Computed values

* gas-phase proton-transfer reaction WOCl3F + HCl → WOCl4 + HF: transition-state theory with Eckart tunneling on PBE0-D3(BJ)//ωB97X-D3(BJ) (remark: the same calculation in ωB97M-V missed its lab check on rates) log10 of the rate constant in cm³ molecule⁻¹ s⁻¹ (100 °C, high-pressure limit) -19.9, log10 of the rate constant in cm³ molecule⁻¹ s⁻¹ (200 °C, high-pressure limit) -18.6, log10 of the rate constant in cm³ molecule⁻¹ s⁻¹ (300 °C, high-pressure limit) -17.7, log10 of the rate constant in cm³ molecule⁻¹ s⁻¹ (400 °C, high-pressure limit) -17.1
* gas-phase addition WO2Cl2 + SiH3N(CH3)2 → WO(N(CH3)2)(SiH3O)Cl2: transition-state theory with Eckart tunneling on ωB97M-V//ωB97X-D3(BJ) (remark: not checked against measurements; overstated, as the saddle lies below the reactants; may be far slower at low pressure) log10 of the reaction probability per collision (100 °C, high-pressure limit) -5.5, log10 of the reaction probability per collision (200 °C, high-pressure limit) -5.8, log10 of the reaction probability per collision (300 °C, high-pressure limit) -6.1, log10 of the reaction probability per collision (400 °C, high-pressure limit) -6.2